{"formula": "Tl₂PdCl₃Br", "sg": "No. 38", "case": "-0.8% [001] uniaxial strain", "xc": "MACE-MPA-0 (machine-learned potential)", "mean atomic volume [A^3/atom]": 34.7}
{"formula": "CsSiH₂", "sg": "No. 5", "xc": "HSE06", "theoretical VBM–CBM gap [eV]": 2.97}
{"formula": "Si₂CGe", "sg": "No. 122", "xc": "PBEsol on HSE06 bands + spin-orbit coupling", "orientation-averaged electron mobility at 300 K [cm²/(V s)]": 1935, "electron mobility (⊥ c, 300 K) [cm²/(V s)]": 2726, "electron mobility μ_e in the c direction at 300 K [cm²/(V s)]": 353.7, "electron mobility (strain-plane average, 300 K) [cm²/(V s)]": 2726, "out-of-plane electron mobility at 300 K under in-plane strain [cm²/(V s)]": 353.7, "Tr(μ_h)/3 at T = 300 K [cm²/(V s)]": 69.35}
{"formula": "CdSnGeO₂Br₂", "sg": "No. 8", "xc": "r2SCAN+rVV10", "theoretical VBM–CBM gap [eV]": 2.42}